Mg2IrSb (space group P63/mmc) by r2SCAN meta-GGA → mean atoms-in-molecules (AIM) basin volume for Mg 6.4 Å^3, mean atoms-in-molecules (AIM) basin volume for Ir 35.9 Å^3, mean atoms-in-molecules (AIM) basin volume for Sb 27.4 Å^3
Ba₂Mn₃As₂O₂ (space group I4/mmm) by r2SCAN meta-GGA → mean atoms-in-molecules (AIM) basin volume for Ba 24.1 Å^3, mean atoms-in-molecules (AIM) basin volume for Mn 13.6 Å^3, mean atoms-in-molecules (AIM) basin volume for As 30.2 Å^3, mean atoms-in-molecules (AIM) basin volume for O 13.9 Å^3
CdO (space group P6₃/mmc) by r2SCAN meta-GGA → mean atoms-in-molecules (AIM) basin volume for Cd 16.5 Å^3, mean atoms-in-molecules (AIM) basin volume for O 14.1 Å^3
La₂Rh₅Cu₂In (space group P4/mbm) by r2SCAN meta-GGA → mean atoms-in-molecules (AIM) basin volume for La 19.0 Å^3, mean atoms-in-molecules (AIM) basin volume for Rh 18.9 Å^3, mean atoms-in-molecules (AIM) basin volume for Cu 11.8 Å^3, mean atoms-in-molecules (AIM) basin volume for In 17.9 Å^3
Ca2PbSi3O9 (space group P-1) by r2SCAN meta-GGA → mean atoms-in-molecules (AIM) basin volume for Ca 11.9 Å^3, mean atoms-in-molecules (AIM) basin volume for Pb 22.8 Å^3, mean atoms-in-molecules (AIM) basin volume for Si 2.8 Å^3, mean atoms-in-molecules (AIM) basin volume for O 15.8 Å^3
ordered Cs₀.₅K₀.₅InI₄ (space group R3̄) by r2SCAN+rVV10 → mean atoms-in-molecules (AIM) basin volume for Cs 44.4 Å^3, mean atoms-in-molecules (AIM) basin volume for K 23.1 Å^3, mean atoms-in-molecules (AIM) basin volume for In 21.7 Å^3, mean atoms-in-molecules (AIM) basin volume for I 55.2 Å^3
CsK4AuAs2 (space group P63/mmc) by r2SCAN+rVV10 → mean atoms-in-molecules (AIM) basin volume for Cs 37.7 Å^3, mean atoms-in-molecules (AIM) basin volume for K 25.7 Å^3, mean atoms-in-molecules (AIM) basin volume for Au 34.4 Å^3, mean atoms-in-molecules (AIM) basin volume for As 52.2 Å^3
Zr5FeRh2 (space group Pbam) by r2SCAN meta-GGA → mean atoms-in-molecules (AIM) basin volume for Zr 15.8 Å^3, mean atoms-in-molecules (AIM) basin volume for Fe 22.5 Å^3, mean atoms-in-molecules (AIM) basin volume for Rh 26.1 Å^3
CsCrP₂Se₄S₃ (space group C2) by r2SCAN+rVV10 → mean atoms-in-molecules (AIM) basin volume for Cs 37.6 Å^3, mean atoms-in-molecules (AIM) basin volume for Cr 10.5 Å^3, mean atoms-in-molecules (AIM) basin volume for P 12.8 Å^3, mean atoms-in-molecules (AIM) basin volume for Se 32.7 Å^3, mean atoms-in-molecules (AIM) basin volume for S 28.9 Å^3
FeCo₇ (space group Immm) by r2SCAN meta-GGA → mean atoms-in-molecules (AIM) basin volume for Fe 10.6 Å^3, mean atoms-in-molecules (AIM) basin volume for Co 11.1 Å^3
CsDyMnCl₆ (space group P312) by r2SCAN+U+rVV10 → mean atoms-in-molecules (AIM) basin volume for Cs 39.1 Å^3, mean atoms-in-molecules (AIM) basin volume for Dy 15.1 Å^3, mean atoms-in-molecules (AIM) basin volume for Mn 11.3 Å^3, mean atoms-in-molecules (AIM) basin volume for Cl 33.7 Å^3
MoFe₃ (space group P4/mmm) by r2SCAN meta-GGA → mean atoms-in-molecules (AIM) basin volume for Mo 14.9 Å^3, mean atoms-in-molecules (AIM) basin volume for Fe 11.8 Å^3